First-principles data

alpha-Al2O3 (R-3c), (C_Al + Ca_Al) complex, charge +1, spin 1/2, about C1 symmetry, nucleus: Ca with 6 O at 2.08 to 2.34 Å, part of the defect, 2.08 Å from the atom with the most spin by r2SCAN on HSE06 geometries (remark: a lower, rearranged state exists) -> C_Q(⁴³Ca) -4.97 MHz, net unpaired spin inside the atomic Voronoi polyhedron 0.015 electrons
wurtzite GaN, (Ca_Ga + Mg_Ga) complex, charge 0, spin 1, about C1 symmetry, nucleus: Ca with 4 N at 2.19 to 2.27 Å, part of the defect, 2.23 Å from the atom with the most spin by DFT-HSE06 -> C_Q(⁴³Ca) -3.35 MHz, asymmetry parameter η 0.71, net unpaired spin inside the atomic Voronoi polyhedron 0.089 electrons, site-projected net spin of s character (PAW sphere) 0.016 electrons, PAW-sphere p spin population of the atom 0.020 electrons, d contribution to the site's PAW-sphere spin magnetisation 0.059 electrons